Computed values

| Compound | System | Functional | Remark | Result |
|---|---|---|---|---|
| initially bare TiN(100), then modified (N replaced by 3 F: 2.8 per nm²) | recoil ejection of F from the surface, kick along the outward normal to the F atom, which has 4 F-Ti bonds to the surface and lies 2.13 Å below the highest atom, 0.71 nm² cell at 0 K, one trajectory after a recoil of 7.93 eV | r²SCAN molecular dynamics | the fragment may still share charge with the slab where its flight was stopped | kinetic energy of F along the surface normal at t = 6.05 fs 7.60 eV; kinetic energy of F along the surface normal at t = 12.34 fs 6.69 eV; kinetic energy of F along the surface normal at t = 17.98 fs 5.55 eV; kinetic energy of F along the surface normal at t = 25.53 fs 4.18 eV; kinetic energy of F along the surface normal at t = 34.14 fs 3.15 eV; kinetic energy of F along the surface normal at t = 43.79 fs 2.44 eV |
| (100) germanium substrate, originally bare with buckled dimers in a p(2×2) pattern, that has taken up 4.7 × 10¹⁴ HF/cm² | recoil ejection of F from the surface, outermost F atom with 1 F-Ge bond to the surface, 5.554 eV recoil along the outward surface normal, 1.28 nm² cell, 0 K, single trajectory | r²SCAN molecular dynamics | - | kinetic energy of F along the surface normal at t = 7.55 fs 4.09 eV; kinetic energy of F along the surface normal at t = 16.39 fs 2.61 eV; kinetic energy of F along the surface normal at t = 26.89 fs 1.71 eV; kinetic energy of F along the surface normal at t = 40.39 fs 1.23 eV; kinetic energy of F along the surface normal at t = 55.39 fs 0.99 eV |